Computed values

| Compound | Symmetry | Case | Method | Remark | Substitution energy [eV] |
|---|---|---|---|---|---|
| B<sub>3</sub>CsH<sub>3</sub> | Fm-3m | Al<sub>B</sub> center, site fraction 1/24 | DFT-HSE06 | doubtful: it includes the strain energy of another functional's geometry | 1.95 |